DFT results

Calculations on an O atom (bonded to 1 In, 1 Ga and 1 Zn; to 2 In, 1 Ga and 1 Zn without the defect; 2.99 Å from the defect) at interstitial H (charge -1; as a hydroxyl; nearest metals Ga at 2.3 Å, Ga at 2.5 Å, Zn at 2.8 Å, In at 2.9 Å and In at 3.0 Å) in amorphous form of InGaZnO4 with r2SCAN (remark: not checked against measurements; a learned potential made the glass; it may ionize in a larger cell; metals trap two of the electrons, and in HSE06 such forms are almost never as stable as charge +1; includes a lasting rearrangement of the glass; without the cell's charged background, about 0.2 eV higher per unit of positive charge; with the core hole its sign may differ) yield an O 1s BE shift (initial state only) vs. mean O BE of the defect-free film of -0.23 eV and an O 1s BE shift (initial state only, same atom, defective minus pristine) of -0.77 eV. With r2SCAN on r2SCAN+rVV10 geometries, we obtain for a Mo atom (in Cl3HMoS; bonded to 3 Cl and S, and to O of the surface) of the adsorbed product of the step O-MoCl4* + H2S → O-MoCl3(SH)* + HCl (earlier: MoCl5 binds at O-H and loses Cl as HCl) on α-cristobalite SiO2(101) surface with 4.9 single silanol groups per nm² (at a coverage of 0.61/nm²) (remark: the product may have lower forms; less sure, as electrons probably drifted into a level that the hole pulls down) a Bader charge on Mo in the core-hole state, including the charge of the hole of 1.74 e, a spin magnetic moment localised on the molybdenum site with the core-level vacancy present of 0.75 Bohr magnetons and a Bader electron gain ΔN of the adsorbate in response to core ionization (overestimates the transferred charge) of 0.34. Calculations on the reaction MoCl4* + Si* → MoCl3* + SiCl* on the Mo(321) surface with rev-vdW-DF2 (remark: close to its periodic image, so may depend on the cell's size; a reactant or product has no intact minimum) yield a transition-state Mo–Cl bond length for the bond being broken of 4.26 Å, a transition-state Cl–Si distance for the bond being formed of 2.33 Å, a rigid-slab imaginary frequency at the first-order saddle point, given as a positive number of 32 cm⁻¹, a q_Bader(ads) at the TS of -1.77 e and a ZPE correction to the forward barrier of 0.00 eV. With optB88-vdW//r2SCAN+rVV10, we obtain for the reaction O-H* + Hf(MeCp)2Me(OMe) → O-Hf(MeCp)2Me* + MeOH (Hf(MeCp)2Me(OMe) = methoxo(methyl)bis(methylcyclopentadienyl)hafnium) at a full inhibitor layer of butylphosphonic acid (bound by BuPO3H2 + OH* → PC4H10O3* + H2O; 3.3 per nm²), less one molecule per cell, on a-HfO2 with an OH site density of 6.7 sites/nm² (1.19 nm² periodic slab model) (remark: not checked against measurements; from a constrained structure, not a true saddle; one patch of a glass that a learned potential made) a transition-state energy relative to the separated reactants of -0.54 eV, a transition-state energy relative to the adsorbed state of 0.86 eV and an inhibitor-induced shift in transition-state energy (inhibited minus uninhibited surface, each at its best site) of 0.23 eV. With LDA, we obtain for polar orthorhombic (Pca2_1) Hf0.5Zr0.5O2, La on 6.25% of cation sites, Al on 6.25% of cation sites, compensating O vacancies on 3.12% of O sites (0 GPa, Hf14Zr14La2Al2O62 quasirandom supercell, single configuration) (remark: not checked against measurements; the polar phase is strongly distorted) a BH of 204 GPa and an isotropic aggregate shear modulus, (GV + GR)/2 of 66 GPa. Calculations on the bcc W(110) / 12.3 N atoms per nm² / bcc W(110) junction (listed from the bottom up, close-packed rows parallel) with PBEsol (remark: the same calculation in r2SCAN missed its lab check; an idealized interface) yield a W_sep (weakest cleavage plane) of 3.65 J/m². Calculations on the etch step *RuF3 + *F → RuF4(g) (the Ru is an adatom, and takes F from the terrace) on F-covered Ru(0001) (1.0 F atoms per nm² on the terrace) (in-plane supercell area: 1.01 nm2) with RPBE//r2SCAN+rVV10 (remark: not checked against measurements; a structure isn't fully relaxed) yield an energy of reaction to the adsorbed products, desorption energy not included of 0.52 eV and a reaction energy to the adsorbed product in its most stable configuration found of 0.66 eV. With rev-vdW-DF2//r2SCAN+rVV10, we obtain for the etch step (*Si)3Si• + HCl(g) → (*Si)3SiCl + H(g) (the dangling bond taking Cl from HCl) on Si(111) surface with each topmost Si atom bonded to one H atom (lateral cell size: 1.15 nm²) (remark: not checked against measurements) a binding energy of the reactant to the surface (negative if bound) of -0.23 eV, a ΔE (separated reactants → separated products) of 0.37 eV, an E(adsorbed products) − E(separated reactants) of 0.34 eV and an E_des of the gaseous product of 0.03 eV. With r2SCAN + Landauer transport, we obtain for the Σ9 (221)[1-10] symmetric tilt CSL boundary in a bicrystal of CsCl-type RuAl with boron in interstitial boundary sites (solute concentration per unit boundary area: 1.25 nm⁻²) (remark: this method missed its lab check on pure metals' clean boundaries; may not be converged) an impurity-induced excess boundary resistance (resistance × area) of 0.148 fΩ m², an area-normalized resistance of 0.998 fΩ m², a mean reflection coefficient for electrons of 57.9 % and a specific Landauer conductance (per unit area) of 0.5802 ×10¹⁵ S/m².